tetragonal CaGa2Te4 (I422, #97) by r²SCAN+rVV10 → distance to the next valence band 0.06 eV
orthorhombic TlSnPS4 (Pna2_1, #33) by HSE06 hybrid DFT → computed band gap 2.22 eV
ScTiGe (P4/nmm) by r2SCAN meta-GGA → volume 18.6 Å³/atom
rhombohedral Sr2PdPtO6 (R-3, #148) by r2SCAN meta-GGA → distance to the next valence band 0.17 eV
orthorhombic Ti5As3 (Pnma, #62) by r2SCAN meta-GGA → shear modulus 59.4 GPa, Young's modulus 157 GPa, Poisson ratio 0.32, density 6.03 g/cm³, hydrostatic bulk modulus 144 GPa, universal anisotropy index 0.23
orthorhombic Cs2NiMoSe4 (Fddd, #70) by r²SCAN+rVV10 shifted to the HSE06 gap → refractive index at long wavelengths 2.53, electronic permittivity 6.41, refractive index at 589 nm 2.63, birefringence at long wavelengths 0.576, birefringence at 589 nm 2.073, onset of direct absorption at 1 per μm 1.81 eV
hexagonal Ti5Al (P-62m, #189) by r2SCAN meta-GGA → states at the Fermi level per eV per atom of its element (Ti 3d) 0.79, states at the Fermi level per eV per atom of its element (Al 3p) 0.13
Mg8PdSn2 (Immm) by r2SCAN meta-GGA → width of hyperbolic range 0.00 eV, mean interband ε2 from 800 to 2500 nm 34
ZrPd (Cmcm) by r2SCAN meta-GGA → absorption of a small sphere in water (400 to 700 nm) 17 μm²/μm³, absorption of a small sphere in water (700 to 1350 nm) 4.9 μm²/μm³
tetragonal Ba2Pd3PtSn4 (P-4m2, #115), recoil-free γ-ray resonance absorption by tin-119 by r2SCAN meta-GGA → mean isomer shift against CaSnO3 or SnO2 1.93 mm/s
trigonal PtCrRhO6 (P-31c, #163) by r2SCAN meta-GGA → states at the Fermi level 0.53 per eV per atom
tetragonal Sc2Pd9Cu (P4/mmm, #123) by r2SCAN meta-GGA → electrons per atom (filled shells, Sc 3d) 1.7, band centre from the Fermi level (filled shells, Sc 3d) -2.70 eV, electrons per atom (filled shells, Pd 4d) 9.3, band centre from the Fermi level (filled shells, Pd 4d) -2.72 eV, electrons per atom (filled shells, Cu 3d) 9.8, band centre from the Fermi level (filled shells, Cu 3d) -2.09 eV
cubic YScCuZn (F-43m, #216) by r2SCAN meta-GGA → absorption of a small sphere in water (400 to 700 nm) 23 μm²/μm³, absorption of a small sphere in water (700 to 1350 nm) 8.6 μm²/μm³
cubic Fr2TlYbF6 (Fm-3m, #225) by r2SCAN meta-GGA → site moments (Yb) 0.96 μB
tetragonal Y3TaPd12 (P4/mmm, #123) by r2SCAN meta-GGA → interband ε2 (0.5 eV) 17, interband ε2 (0.75 eV) 9.8, interband ε2 (1 eV) 11, interband ε2 (1.25 eV) 12, interband ε2 (1.5 eV) 17, interband ε2 (2 eV) 31
trigonal ordered Sr0.5Ca0.5AlSi (P-3m1, #164) by r2SCAN meta-GGA → absorption of a small sphere in water (400 to 700 nm) 11 μm²/μm³, absorption of a small sphere in water (700 to 1350 nm) 13 μm²/μm³
cubic perovskite CsSrF3 by r2SCAN meta-GGA → bulk over shear modulus 2.05, longitudinal sound speed 4.17 km/s, transverse sound speed 2.27 km/s, mean sound speed 2.53 km/s, Debye temperature 271 K, minimum lattice thermal conductivity 0.62 W/(m K)
tetragonal SrAcScO4 (I4mm, #107) by r2SCAN meta-GGA → mean electron mass 0.58 m_e
monoclinic MnInBrCl2 (P2_1/m, #11) by HSE06 hybrid DFT → computed band gap 3.74 eV
cubic TlMgVO4 (F-43m, #216) by r2SCAN meta-GGA → energy above hull 94 meV/atom, cohesive energy 5.14 eV/atom, density 3.98 g/cm³, formation energy with spin-orbit coupling -2.276 eV/atom
hexagonal LuPtP (P-6m2, #187) by r2SCAN meta-GGA → absorption of a small sphere in water (400 to 700 nm) 18 μm²/μm³, absorption of a small sphere in water (700 to 1350 nm) 9.7 μm²/μm³
orthorhombic ordered Sr0.5Ca0.5Ga (Cmcm, #63) by r2SCAN meta-GGA → interband ε2 (0.5 eV) 23, interband ε2 (0.75 eV) 18, interband ε2 (1 eV) 22, interband ε2 (1.25 eV) 20, interband ε2 (1.5 eV) 20, interband ε2 (2 eV) 14
orthorhombic MnAuGa (Immm, #71) by r2SCAN meta-GGA → states at the Fermi level per eV per atom of its element (Mn 3d) 0.28, states at the Fermi level per eV per atom of its element (Au 5d) 0.056, states at the Fermi level per eV per atom of its element (Ga 4s) 0.049, states at the Fermi level per eV per atom of its element (Ga 4p) 0.22
monoclinic Tb4OsBr4 (C2/c, #15) by r²SCAN+rVV10 shifted to the HSE06 gap → refractive index at long wavelengths 2.91, electronic permittivity 8.45, refractive index at 589 nm 3.58, birefringence at long wavelengths 0.158, birefringence at 589 nm 1.010, onset of direct absorption at 1 per μm 1.46 eV